formula & space group & system & functional & remark & result & observed \\
\hline
PbZnSSe & P3m1 & - & GGA-PBEsol & doubtful: the cell is unstable against strain in DFT & stiffness matrix element C11 75.16 GPa; stiffness matrix element C12 30.56 GPa; stiffness matrix element C13 17.63 GPa; stiffness matrix element C33 47.90 GPa; stiffness matrix element C44 -17.07 GPa & - \\
Pt & Fm-3m & - & GFN1-xTB (tight binding) & - & stiffness matrix element C11 198.7 GPa; stiffness matrix element C12 187.7 GPa; stiffness matrix element C44 -14.58 GPa & C11 = 346.7 GPa (single crystal, 300 K), C12 = 254 GPa (fcc), C44 = 76.5 GPa (fcc) \\
W3Co2Ni & P-3m1 & - & SevenNet-0 (machine-learned potential) & - & stiffness matrix element C11 334.1 GPa; stiffness matrix element C12 246.3 GPa; stiffness matrix element C13 198.9 GPa; stiffness matrix element C33 406.1 GPa; stiffness matrix element C44 -33.50 GPa & - \\
zirconium(IV) sulfide & No. 225 & - & PET-OMAD-S (machine-learned potential) & - & stiffness matrix element C11 195.3 GPa; stiffness matrix element C12 69.56 GPa; stiffness matrix element C44 -15.04 GPa & - \\
SnTa$_{3}$ & No. 221 & - & PET-OMat-S (machine-learned potential) & doubtful: the cell is unstable against strain in DFT & stiffness matrix element C11 157.6 GPa; stiffness matrix element C12 178.4 GPa; stiffness matrix element C44 100.4 GPa & - \\
NiCo & No. 221 & - & GGA-PBEsol & doubtful: the cell is unstable against strain in DFT & stiffness matrix element C11 138.4 GPa; stiffness matrix element C12 267.7 GPa; stiffness matrix element C44 157.5 GPa & - \\
mercury(II) sulfate & No. 216 & - & MACE-MPA-0+D3(BJ) (machine-learned potential) & doubtful: the cell is unstable against strain in DFT & stiffness matrix element C11 40.07 GPa; stiffness matrix element C12 42.57 GPa; stiffness matrix element C44 -36.40 GPa & - \\
TaAlN & P4/nmm & - & PET-MAD-S 1.6 (machine-learned potential) & - & stiffness matrix element C11 411.4 GPa; stiffness matrix element C12 168.7 GPa; stiffness matrix element C13 72.91 GPa; stiffness matrix element C33 294.4 GPa; stiffness matrix element C44 -4.22 GPa & - \\
B2 ZnNi & - & - & CHGNet 0.3.0 (machine-learned potential) & doubtful: the cell is unstable against strain in DFT & stiffness matrix element C11 121.2 GPa; stiffness matrix element C12 129.7 GPa; stiffness matrix element C44 49.14 GPa & - \\
PtSeS & P-3m1 & on the lattice of HfSeS & PBE+D3(BJ) & - & stiffness matrix element C11 132.5 GPa; stiffness matrix element C12 33.46 GPa; stiffness matrix element C13 0.64 GPa; stiffness matrix element C33 -3.54 GPa; stiffness matrix element C44 3.05 GPa & - \\
Li2PtZn & P4/mmm & - & SevenNet-l3i5 (machine-learned potential) & - & stiffness matrix element C11 32.71 GPa; stiffness matrix element C12 62.48 GPa; stiffness matrix element C13 57.52 GPa; stiffness matrix element C33 194.6 GPa; stiffness matrix element C44 32.26 GPa & - \\
Cu$_{2}$Ru$_{3}$ & No. 164 & - & MACE-MPA-0 (machine-learned potential) & - & stiffness matrix element C11 -8.18 GPa; stiffness matrix element C12 424.5 GPa; stiffness matrix element C13 81.29 GPa; stiffness matrix element C33 291.4 GPa; stiffness matrix element C44 -33.67 GPa & - \\
Cs6S2ICl & P-6m2 & - & SevenNet-l3i5 (machine-learned potential) & - & stiffness matrix element C11 20.54 GPa; stiffness matrix element C12 27.43 GPa; stiffness matrix element C13 22.47 GPa; stiffness matrix element C33 42.47 GPa; stiffness matrix element C44 2.01 GPa & - \\
In2GaAlSe6 & R3 & - & MACE-MPA-0 (machine-learned potential) & - & stiffness matrix element C11 72.89 GPa; stiffness matrix element C12 67.69 GPa; stiffness matrix element C13 26.54 GPa; stiffness matrix element C33 63.73 GPa; stiffness matrix element C44 -6.68 GPa & - \\
AuNiNdSi$_{3}$ & No. 187 & - & MACE-MPA-0 (machine-learned potential) & - & stiffness matrix element C11 66.93 GPa; stiffness matrix element C12 156.8 GPa; stiffness matrix element C13 86.45 GPa; stiffness matrix element C33 230.9 GPa; stiffness matrix element C44 18.81 GPa & - \\
NiTi$_{2}$Si & No. 119 & - & PET-OMat-S (machine-learned potential) & - & stiffness matrix element C11 81.54 GPa; stiffness matrix element C12 282.2 GPa; stiffness matrix element C13 91.72 GPa; stiffness matrix element C33 215.6 GPa; stiffness matrix element C44 44.16 GPa & - \\
CuAg$_{3}$I$_{4}$ & No. 166 & - & PET-OMAD-S (machine-learned potential) & - & stiffness matrix element C11 45.84 GPa; stiffness matrix element C12 52.45 GPa; stiffness matrix element C13 38.02 GPa; stiffness matrix element C33 61.22 GPa; stiffness matrix element C44 16.47 GPa & - \\
HfSi$_{5}$N$_{8}$ & No. 82 & - & MACE-MPA-0 (machine-learned potential) & - & stiffness matrix element C11 179.1 GPa; stiffness matrix element C12 323.6 GPa; stiffness matrix element C13 180.8 GPa; stiffness matrix element C33 281.2 GPa; stiffness matrix element C44 115.0 GPa & - \\
lanthanum scandium oxide & No. 156 & - & MACE-MPA-0 (machine-learned potential) & - & stiffness matrix element C11 152.1 GPa; stiffness matrix element C12 132.8 GPa; stiffness matrix element C13 61.98 GPa; stiffness matrix element C33 117.4 GPa; stiffness matrix element C44 45.24 GPa & - \\
NaCuHgTe2 & P-4m2 & - & GGA-PBEsol & doubtful & stiffness matrix element C11 70.69 GPa; stiffness matrix element C12 33.45 GPa; stiffness matrix element C13 39.82 GPa; stiffness matrix element C33 67.44 GPa; stiffness matrix element C44 -3.38 GPa & - \\
GaMnPt$_{2}$ & No. 225 & in the unit cell of Co$_{2}$MnGa & MACE-MPA-0 (machine-learned potential) & - & stiffness matrix element C11 386.2 GPa; stiffness matrix element C12 476.1 GPa; stiffness matrix element C44 209.4 GPa & - \\
KBr2Cl & P4/mmm & - & PET-MAD-S 1.6 (machine-learned potential) & - & stiffness matrix element C11 20.14 GPa; stiffness matrix element C12 10.16 GPa; stiffness matrix element C13 0.87 GPa; stiffness matrix element C33 54.28 GPa; stiffness matrix element C44 -2.00 GPa & - \\
InAl2P2N & P3m1 & - & GGA-PBE & doubtful: the cell is unstable against strain in DFT & stiffness matrix element C11 90.34 GPa; stiffness matrix element C12 96.75 GPa; stiffness matrix element C13 50.86 GPa; stiffness matrix element C33 195.0 GPa; stiffness matrix element C44 35.23 GPa & - \\
AuInGa4Se8 & F-43m & - & MACE-MPA-0 (machine-learned potential) & - & stiffness matrix element C11 58.89 GPa; stiffness matrix element C12 65.65 GPa; stiffness matrix element C44 29.28 GPa & - \\